Computed values

YZr2Ga9 (P4/mmm) by LDA (remark: doubtful) => density of states within about 0.4 eV of the Fermi level 0.371 states/eV per atom
MnRh2Al3 (P4/mmm) by r²SCAN (remark: doubtful; without LO-TO splitting) => highest zone-center phonon 395 cm-1